DFT results

DFT-r2SCAN run on VW3N4 (space group No. 25), bismuth substituting for tungsten (site 1 of 3), 1/12 substitution finished: DOS near EF (about ±0.4 eV) = 0.472 states/eV per atom
DFT-HSE06 run on Mg3PtPd, (001) film, about 9 Å thick ({110} on the underlying tetragonal axes) finished: DOS near EF (about ±0.2 eV) = 0.311 states/eV per atom
DFT-r2SCAN run on Mo2HfTaC2N2 (space group C2/m) finished: calculated band gap Eg = 0.0 eV
DFT-r2SCAN run on Zr2Ta3C5 (space group No. 139) finished: lattice parameter a = 3.227 angstrom, c lattice constant = 22.77 angstrom, crystal density = 11.00 g/cm³, average nearest-neighbor distance ⟨dNN⟩ = 2.231 angstrom, smallest interatomic separation = 2.204 angstrom